Task: estimate the HSE06 hybrid DFT result for the (110) surface of galena (lead monosulfide) (Fm-3m, No. 225) (6.4 Å thin film).
Answer: work function φ 4.41 eV
Measurements on PbS (Fm-3m) find a work function of 4.8 eV.

Q: What does DFT-LDA give for rutile magnesium difluoride(001) (6.2 Å thin film)?
A: The surface energy γ is 1.28 J/m2.

Q: What does DFT (PBE) give for a Sb substitutional on Se in a sheet of Al2SeS (substituted fraction x = 1/9)?
A: The largest on-site spin moment is 0.223 Bohr magnetons.

Q: What does optB88-vdW give for Zr2SnPtS8 (C2/m, No. 12) (remark: doubtful: it includes the strain energy of another functional's geometry)?
A: The formation enthalpy is -1.07 eV atom⁻¹.

Q: What does optB88-vdW give for Ti substituting for Fe in rhombohedral BiFeO3 (R3c) (1 in 6) (remark: doubtful: the moment doesn't fit the electron count, so bands are partly filled on this k-mesh)?
A: The net spin magnetic moment per cell is 4.377 Bohr magnetons and the largest on-site spin moment is 3.624 Bohr magnetons.

Task: estimate the DFT (PBEsol) result for half-Heusler TiNiSi(110) (3.9 Å thin film).
Answer: ⟨dNN⟩ 2.261 angstrom, separation of the film's two opposite outermost atomic planes 1.902 angstrom and closest atom–atom distance 2.215 angstrom

Task: estimate the r2SCAN meta-GGA result for TaNbN2 (Imm2, No. 44).
Answer: density of states N(E) averaged over approximately EF ± 0.4 eV 0.068 states/eV per atom

Q: What does DFT (PBEsol) give for a Pb substitutional on Ga in ScIn2GaO6 (R3, No. 146) (substituted fraction x = 1/4)?
A: The energy of substitution is 3.31 eV.

Task: estimate the AM05 result for MgZnCd2O4 (Cmc21) (remark: doubtful: it includes the strain energy of another functional's geometry).
Answer: mixing energy relative to MgZn3O4 and MgCd3O4 in the Cmc21 structure 4.898 meV/atom

Task: estimate the DFT (PBEsol) result for Fe3Co2Ni(100) (Cmmm, No. 65) (5.7 Å thin film).
Answer: density of states N(E) averaged over approximately EF ± 0.2 eV 1.004 states/eV per atom, spin polarization P close to the Fermi level -64.14 % and largest on-site spin moment 2.887 Bohr magnetons

Q: What does DFT (PBE) give for a Sb substitutional on Sn in HfSnSi2O8 (I-4m2, No. 119) (substituted fraction x = 1/4)?
A: The unit-cell edge length a is 6.630 angstrom, the c-axis length is 6.063 angstrom, the average distance from the dopant site to its 8 nearest neighbors is 2.255 angstrom and the volumetric strain based on volume per atom is 0.803 %.

Q: What does DFT (PBE) give for W2Mo3(100) (C2/m, No. 12) (6.5 Å thin film)?
A: The work function φ is 4.12 eV.

Q: What does DFT (PBEsol) give for a neutral B monovacancy (next to 6 B) in B6P (boron subphosphide) (R-3m, No. 166) (cell size N_atoms = 28)?
A: The calculated maximum gap around the Fermi energy is 0.721 eV and the calculated energy gap between occupied and unoccupied states is 0.000 eV.
In the lab, undoped B6P (R-3m) shows a band gap of 3.3 eV (300 K, indirect).

Q: What does DFT (PBEsol) give for a neutral Sb interstitial in Ga2AlP2Sb (P3m1) (24-atom cell, from the pure elements) (remark: doubtful)?
A: The defect formation enthalpy ΔHf is 3.36 eV.

Task: estimate the optB88-vdW result for VIr3(100) (I4/mmm, No. 139) (3.8 Å thin film).
Answer: work function φ 4.58 eV

Task: estimate the DFT (PBEsol) result for an Al substitutional on Cd in CdHgSTe (R3m, No. 160) (substituted fraction x = 1/7).
Answer: unit-cell edge length a 4.379 angstrom, c-axis length 21.23 angstrom, average distance from the dopant site to its 4 nearest neighbors 2.529 angstrom and volumetric strain based on volume per atom -0.502 %

Q: What does DFT (PBEsol) give for a neutral N monovacancy in HfNbCN (P-6m2, No. 187) (cell size N_atoms = 32)?
A: The density of states N(E) averaged over approximately EF ± 0.4 eV is 0.262 states/eV per atom.

Q: What does SevenNet-l3i5 (machine-learned potential) give for HfTiSi4(110) (F222, No. 22) (6.3 Å thin film)?
A: The surface energy γ is 2.05 J/m2.

Q: What does DFT (PBEsol) give for Ta2GeSi3(010) (Amm2, No. 38) (4.6 Å thin film)?
A: The ⟨dNN⟩ is 2.557 angstrom, the separation of the film's two opposite outermost atomic planes is 2.992 angstrom and the closest atom–atom distance is 2.537 angstrom.

Task: estimate the r2SCAN meta-GGA result for a two-dimensional (2D) nanosheet of Sn2GeSSe5 (Cm, No. 8) (N = 2 layers) (remark: doubtful).
Answer: valence band maximum below the vacuum level 6.26 eV

Q: What does CHGNet 0.3.0 (machine-learned potential) give for β-Sn-type indium monoantimonide(100) (11.6 Å thin film)?
A: The surface energy γ is 0.12 J/m2.

Task: estimate the optB86b-vdW result for RuSeTe(100) (Pmn21, No. 31) (3.9 Å thin film).
Answer: work function φ 4.92 eV

Task: estimate the HSE06 hybrid DFT result for a neutral Na monovacancy (site 2 of 4) in Na4SiGeO6 (Cm, No. 8) (cell size N_atoms = 24).
Answer: calculated maximum gap around the Fermi energy 4.806 eV, calculated energy gap between occupied and unoccupied states 0.304 eV, net spin magnetic moment per cell 1 Bohr magnetons and largest on-site spin moment 0.348 Bohr magnetons

Task: estimate the AM05 result for Ba2SrTi3O9 (P4mm, No. 99).
Answer: calculated maximum gap around the Fermi energy 1.783 eV and calculated energy gap between occupied and unoccupied states 1.783 eV

Q: What does DFT (PBE) give for KSbO3 (R-3)?
A: The mean high-frequency relative permittivity is 3.215, the direction-averaged n(0) is 1.793 and the signed birefringence (nε − nω) is -0.207.

Q: What does DFT (PBEsol) give for a neutral Al antisite on the P site (site 2 of 6) in InGa4AlP6 (P3m1, No. 156) (cell size N_atoms = 36) (remark: doubtful)?
A: The net spin magnetic moment per cell is 0.250 Bohr magnetons and the largest on-site spin moment is 0.020 Bohr magnetons.

Task: estimate the r2SCAN meta-GGA result for a Si substitutional on Bi (site 2 of 3) in a sheet of In2SbBi (substituted fraction x = 1/6) (remark: doubtful: it includes the strain energy of another functional's geometry).
Answer: energy of substitution 1.62 eV

Q: What does r2SCAN meta-GGA give for Mg substituting for Na in NaSrIn3P4 (P-43m) (1 in 4)?
A: The energy of substitution is -0.77 eV.

Q: What does r2SCAN+D3(BJ) give for InGaSeTe (R3m)?
A: The unit-cell edge length a is 4.047 angstrom and the c-axis length is 25.35 angstrom.

Q: What does r2SCAN meta-GGA give for a neutral Cd monovacancy in CdHgZnTe3 (P3m1, No. 156) (cell size N_atoms = 24)?
A: The calculated maximum gap around the Fermi energy is 0.738 eV and the calculated energy gap between occupied and unoccupied states is 0.000 eV.

Q: What does DFT (PBEsol) give for the (001) surface of KNaTe (Pnma) (14.1 Å film) (remark: doubtful: it includes the strain energy of another functional's geometry)?
A: The surface energy γ is 0.29 J/m2.

Task: estimate the DFT (PBEsol) result for Ta3W3C5 (Cm).
Answer: mean atomic volume 11.3 A^3/atom